First-principles data

formula; space group; system; lab value; theory; remark; electron affinity [eV]
trigonal MgHgSe2; P3m1, #156; (11-20) surface, thickness t = 6.4 Å; -; WC; -; 4.0
rhombohedral In2SeS; R3m, #160; isolated sheet, 1 ML; -; DFT-LDA; doubtful; 4.8
MoTe2; -; sheet; -; LAK; -; 3.5
zincblende aluminum arsenide; -; (110) surface, thickness t = 18.1 Å; AlAs (zincblende, F-43m): electron affinity = 3.5 eV (298 K); PBE+D3; -; 4.4
Janus SnSSe; -; isolated sheet, 2-layer-thick film; -; HSE06@PBE; doubtful; 4.9
α-caesium bifluoride; -; (100) surface, thickness t = 15.3 Å; -; r2SCAN meta-GGA; -; 0.7
monoclinic BiSb3Se2Te4; Pm, #6; isolated sheet, 2-layer-thick film; -; PBE+D3(BJ); doubtful; 4.1
rhombohedral GaAlNAs; R3m, #160; (11-20) surface, thickness t = 5.4 Å; -; DFT (PBEsol); -; 4.7
trigonal GaAlNP; P3m1, #156; (11-20) surface, thickness t = 8.7 Å; -; r2SCAN meta-GGA; -; 4.0
Ga5AlN6; P31m; (10-10) surface, 9.6 Å film; -; r2SCAN meta-GGA; -; 3.8
TiSn3S7Se; -; V(Sn)^0 defect (next to 5 S and 1 Se) in a sheet, cell size N_atoms = 36; -; DFT (PBEsol); doubtful; 5.5
thallium indium disulfide-II; -; (11-20) surface, thickness t = 3.8 Å; -; HSE06 hybrid DFT; -; 3.8
trigonal MgHgZnTe3; P3m1, #156; (11-20) surface, thickness t = 6.7 Å; -; HSE06 hybrid DFT; -; 3.4
Pt4SeS7; -; Se(S)^0 defect (site 3 of 3) in a sheet, cell size N_atoms = 36; -; DFT (PBE); doubtful; 4.6
CdHgS2; -; (11-20) film, about 8 Å thick, with Se for the outermost S; -; DFT (PBEsol); -; 4.4
beta-silicon carbide; -; (110) surface, 10.8 Å film with H-terminated surfaces; -; HSE06@PBE; -; 2.9
4H-tin(IV) sulfide; -; isolated sheet, 2-layer-thick film; SnS2 (P-3m1): electron affinity = 4.16 eV (single crystal, 300 K, slight surface contamination, possible band bending, XPS and IPES); r2SCAN meta-GGA; -; 5.3
SrPbCl4; -; (11-20) surface slab, film thickness ~8 Å, {110}-oriented with respect to the parent cubic axes, Ca in place of the outermost Pb; -; r2SCAN meta-GGA; -; 1.9
MgSn5O6; -; isolated sheet; -; r2SCAN meta-GGA; doubtful; 2.7
Cd4SSe3; Cm; (010) surface, 8.7 Å film; -; DFT (PBE); -; 4.3
β-copper(I) aluminate; -; (100) surface, thickness t = 7.8 Å; -; PBEsol+U; -; 4.1
beta-silicon nitride; -; (0001) surface, thickness t = 5.8 Å; Si3N4 (amorphous): electron affinity = 2.1 eV; r2SCAN meta-GGA; -; 3.6
trigonal InGa2AsSb2; P3m1, #156; (11-20) surface, thickness t = 8.8 Å; -; DFT (PBE); -; 4.0
rhombohedral arsenic(III) selenide; R-3m, #166; isolated sheet, 3-layer-thick film; -; PBE+D3(BJ); -; 4.7